DFT results

[vdW-DF] LaScPd₂Ga₂ in P3̄m1, (101̄0) face, 15.4 Å thick layer: work function = 3.99 eV
[DFT (r2SCAN)] Nb₂MoCo in Fm3̄m, (110) face, 4.4 Å thick layer (remark: doubtful): work function = 4.35 eV
[SCAN+rVV10] Y8Al in I4/mmm, (100) surface, 10.4 Å film: work function = 3.15 eV
[DFT (PBEsol)] Ti₂AgCu₃ in P3m1, (112̄0) face, 4.0 Å thick layer: work function = 3.97 eV
[SOGGA] Mg5PdCu4 in P4/mmm, (110) surface, 8.8 Å film: work function = 3.85 eV
[DFT (r2SCAN)] NbMo, (110)-oriented film, around 9 Å in thickness: work function = 4.43 eV
[DFT (r2SCAN)] IrSb in P6₃/mmc, (112̄0) face, 12.0 Å thick layer: work function = 4.95 eV
[BEEF-vdW] Ti₄TaCo₅ in P4/mmm, (101) face, 11.4 Å thick layer: work function = 4.19 eV
[DFT (r2SCAN)] Ti₃Sb in I4/mcm, (100) face, 10.4 Å thick layer: work function = 4.08 eV
[DFT (r2SCAN)] CaScSe2 in P4/mmm, (110) surface, 11.2 Å film: work function = 2.47 eV
[vdW-DF2] Nb₄VMn₅ in P4/mmm, (110) face, 8.5 Å thick layer (remark: doubtful): work function = 4.81 eV
[hybrid DFT (HSE06)] Y2RuFe3 in P63/mmc, (10-10) surface, 4.4 Å film: work function = 2.70 eV
[r²SCAN+rVV10] CoTi2S4 in C2/m, (001) surface, 5.1 Å film: work function = 5.14 eV
[hybrid DFT (HSE06)] Hf₂CrRh in P4/mmm, (110) face, 4.5 Å thick layer: work function = 3.90 eV
[HISS] ZrPdIn₂ in P4/mmm, (110) face, 6.8 Å thick layer: work function = 4.21 eV
[r²SCAN+D3(BJ)-ATM] Hf₂TiSe₆, neutral titanium vacancy defect (Vac_Ti) in a sheet, 36-atom simulation cell: work function = 6.30 eV
[DFT (PBEsol)] FePt₂ in P6₃/mmc, (112̄0) face, 8.6 Å thick layer: work function = 5.26 eV
[hybrid DFT (HSE06)] NbMo2Se4Te2, sheet: work function = 5.32 eV
[DFT (r2SCAN)] YCoAl₂, (001)-oriented film, around 14 angstroms thick, outermost aluminum swapped out for gallium: work function = 4.29 eV
[DFT (r2SCAN)] TiRu2Si in Fm-3m, (110) surface, 10.5 Å film: work function = 4.33 eV
[DFT (r2SCAN)] TiTaGe in I4/mmm, (001) face, 7.1 Å thick layer: work function = 3.67 eV
[vdW-DF2] HfNbWC₃ in P3m1, (112̄0) face, 7.9 Å thick layer: work function = 4.30 eV
[DFT (PBEsol)] Ra₂PdO₃ in Immm, (100) face, 7.9 Å thick layer: work function = 1.96 eV
[vdW-DF3-opt2] Zr₆CO₂, (101̄0)-oriented film, film thickness ~15 Å, plane indexed on the ordered lattice: work function = 3.36 eV